Computed values

Calculations on As1 S1 Se2 Tl3 in Cm, #8 with RPBE (remark: doubtful: it includes the strain energy of another functional's geometry) yield a ΔE_mix vs. R3m Tl3AsSe3 and R3m Tl3AsS3 of 4.801 meV atom⁻¹.